Calculated properties

Compound & Symmetry & Functional & Remark & m_e* [m₀] \\
\hline
In₂GaAuO₆ & P-1 & HSE06 hybrid DFT & - & 0.26 \\
AuAs₃O₈ & C2/m & DFT (PBEsol) & - & 0.68 \\
CsK₂F₃ & P-3m1 & DFT (PBEsol) & - & 0.46 \\
Li₂ThGeS₄ & P2/m & revTPSS & - & 0.75 \\
CsHSe & P2₁/m & DFT (PBEsol) & - & 0.34 \\
TeAsBr & P3m1 & HLE17 & - & 0.29 \\
RbIBr & C2/m & r2SCAN meta-GGA & - & 0.83 \\
InAsS₄ & I-4 & DFT (PBEsol) & - & 0.76 \\
RbAgZnS₂ & C2/c & DFT (PBEsol) & - & 0.19 \\
Sr₄CaO₅ & I4/m & DFT (PBEsol) & doubtful & 0.52 \\
LiZn₂ScO₄ & I-42m & HSE06 hybrid DFT & - & 0.41 \\
Zn₃InAlSe₅S & R3 & optB88-vdW & - & 0.14 \\
BaSc₂S₂Se₂ & Cccm & r2SCAN meta-GGA & - & 0.96 \\
SrMgSe2 & R-3m & DFT-LDA & - & 0.16 \\
CdZrSeO₆ & P312 & r2SCAN meta-GGA & - & 0.37 \\
LuInSe₂ & Cm & BEEF-vdW & doubtful & 0.47 \\